ZrN [Fm-3m], Ar trapped at a vacancy of N
functional: PBEsol on rescaled r²SCAN geometries
remark: not checked against measurements; the small cell strains the interstitial, raising its energy
base-10 logarithm of the number of vacancies per host atom needed to bind half of the argon atoms at 100 °C: -63.3
base-10 logarithm of the number of vacancies per host atom needed to bind half of the argon atoms at 400 °C: -35.0
base-10 logarithm of the number of vacancies per host atom needed to bind half of the argon atoms at 800 °C: -21.8